First-principles data

N1 Nb1 (P6̄2m) by GGA-PBEsol → resistivity at 300 K of a square wire 8 nm wide 34.5 μΩ cm
Ag1 Sb3 Th2 (P4̄m2) by GGA-PBEsol → resistivity at 300 K of a square wire 8 nm wide 76.5 μΩ cm
H2 Li2 Pt1 (Immm) by GGA-PBEsol → resistivity at 300 K of a square wire 8 nm wide 11.6 μΩ cm
Ta3Se2 (I4/mmm) by GGA-PBEsol → resistivity at 300 K of a square wire 8 nm wide 29.4 μΩ cm
TiS (P63/mmc) by GGA-PBEsol → resistivity at 300 K of a square wire 8 nm wide 48.9 μΩ cm
C1 Ta1 (P6₃/mmc) by GGA-PBEsol → resistivity at 300 K of a square wire 8 nm wide 36.9 μΩ cm
Cu2 Na1 Si1 (R3̄m) by GGA-PBEsol → resistivity at 300 K of a square wire 8 nm wide 14.8 μΩ cm
Pt2CuIn (P4/mmm) by GGA-PBEsol → resistivity at 300 K of a square wire 8 nm wide 16.5 μΩ cm
Sn4 Y1 Yb1 (Amm2) by GGA-PBEsol → resistivity at 300 K of a square wire 8 nm wide 25.1 μΩ cm
Al2 Ti1 Zn1 (P4/mmm) by GGA-PBEsol → resistivity at 300 K of a square wire 8 nm wide 21.9 μΩ cm
Ba1 In4 (I4/mmm) by GGA-PBEsol → resistivity at 300 K of a square wire 8 nm wide 54.9 μΩ cm
Ge1 Sr1 Zn1 (P6₃/mmc) by GGA-PBEsol → resistivity at 300 K of a square wire 8 nm wide 131.8 μΩ cm
B2 C1 Co2 Th1 (I4/mmm) by GGA-PBEsol → resistivity at 300 K of a square wire 8 nm wide 38.6 μΩ cm
Ti5N4S (R-3m) by GGA-PBEsol → resistivity at 300 K of a square wire 8 nm wide 59.2 μΩ cm
Ir4 Li1 Re1 Zn2 (P6̄m2) by GGA-PBEsol → resistivity at 300 K of a square wire 8 nm wide 15.8 μΩ cm
GaZr2GeTe2 (P-4m2) by GGA-PBEsol → resistivity at 300 K of a square wire 8 nm wide 47.7 μΩ cm
As2 Na1 Sn2 (R3̄m) by GGA-PBEsol → resistivity at 300 K of a square wire 8 nm wide 104.9 μΩ cm
NaMgPt2 (P4/mmm) by GGA-PBEsol → resistivity at 300 K of a square wire 8 nm wide 10.1 μΩ cm
Lu2IrH2 (I4/mmm) by GGA-PBEsol → resistivity at 300 K of a square wire 8 nm wide 22.5 μΩ cm
Cd2 Pt1 (P4/mmm) by GGA-PBEsol → resistivity at 300 K of a square wire 8 nm wide 16.5 μΩ cm
ScCoAl4Si (P4/mmm) by GGA-PBEsol → resistivity at 300 K of a square wire 8 nm wide 21.0 μΩ cm
NaCa3N (P63/mmc) by GGA-PBEsol → resistivity at 300 K of a square wire 8 nm wide 25.9 μΩ cm
Si1 W1 (P2₁3) by GGA-PBEsol → resistivity at 300 K of a square wire 8 nm wide 75.1 μΩ cm
SrTl3 (P63/mmc) by GGA-PBEsol → resistivity at 300 K of a square wire 8 nm wide 44.4 μΩ cm
Al2 Ge2 La1 (P3̄m1) by GGA-PBEsol → resistivity at 300 K of a square wire 8 nm wide 27.2 μΩ cm
Zr2AlC MAX phase (P63/mmc) by GGA-PBEsol → resistivity at 300 K of a square wire 8 nm wide 25.5 μΩ cm
Be1 Cu1 Pd2 (Fm3̄m) by GGA-PBEsol → resistivity at 300 K of a square wire 8 nm wide 28.3 μΩ cm
In1 Pd5 Sb1 (P4/mmm) by GGA-PBEsol → resistivity at 300 K of a square wire 8 nm wide 43.2 μΩ cm
As1 Hf1 Si1 (P4/nmm) by GGA-PBEsol → resistivity at 300 K of a square wire 8 nm wide 27.9 μΩ cm
Os1 Ta2 W1 (Fm3̄m) by GGA-PBEsol → resistivity at 300 K of a square wire 8 nm wide 32.0 μΩ cm
Sr2Cu2Cl (P-6m2) by GGA-PBEsol → resistivity at 300 K of a square wire 8 nm wide 20.9 μΩ cm
In1 Ni5 P1 (P4/mmm) by GGA-PBEsol → resistivity at 300 K of a square wire 8 nm wide 30.2 μΩ cm